First-principles data

Calculations on Al on Ga's site next to a vacancy of Ga in wurtzite GaN [P63mc] (charge -1, spin 1, about C1 symmetry, nucleus: Ga with 4 N at 1.92 to 1.96 Å, 1.92 Å from the atom with the most spin, the 2nd highest in isotropic coupling's size of 3 such) with DD-PBE0 on HSE06 geometries (remark: the isotropic part lacks core polarization) yield a ⁶⁹Ga isotropic hyperfine coupling of -48.8 MHz and a ⁶⁹Ga anisotropic hyperfine parameter b (A∥ = a + 2b) of 0.46 MHz.